ErBi₂O₄Br (space group P4/mmm), holes in the valence band
functional: r2SCAN + SOC
Seebeck coefficient at 900 K and a carrier concentration of 1e+18 cm⁻³: 747 uV/K
Seebeck coefficient at 900 K and a carrier concentration of 1e+19 cm⁻³: 549 uV/K
Seebeck coefficient at 900 K and a carrier concentration of 1e+20 cm⁻³: 352 uV/K
Seebeck coefficient at 900 K and a carrier concentration of 1e+21 cm⁻³: 170 uV/K

La2OS2 (space group P21/c), holes
functional: HSE06 + SOC
Seebeck coefficient at 900 K and a carrier concentration of 1e+18 cm⁻³: 700 uV/K
Seebeck coefficient at 900 K and a carrier concentration of 1e+19 cm⁻³: 502 uV/K
Seebeck coefficient at 900 K and a carrier concentration of 1e+20 cm⁻³: 305 uV/K
Seebeck coefficient at 900 K and a carrier concentration of 1e+21 cm⁻³: 121 uV/K

Cd4TeSe3 (space group Pmm2), holes
functional: HSE06 + SOC
Seebeck coefficient at 900 K and a carrier concentration of 1e+18 cm⁻³: 624 uV/K
Seebeck coefficient at 900 K and a carrier concentration of 1e+19 cm⁻³: 429 uV/K
Seebeck coefficient at 900 K and a carrier concentration of 1e+20 cm⁻³: 238 uV/K
Seebeck coefficient at 900 K and a carrier concentration of 1e+21 cm⁻³: 85 uV/K

NH₄CsF₂ (space group Pnma), free carriers (electrons)
functional: HSE06 + SOC
Seebeck coefficient at 900 K and a carrier concentration of 1e+18 cm⁻³: -551 uV/K
Seebeck coefficient at 900 K and a carrier concentration of 1e+19 cm⁻³: -354 uV/K
Seebeck coefficient at 900 K and a carrier concentration of 1e+20 cm⁻³: -170 uV/K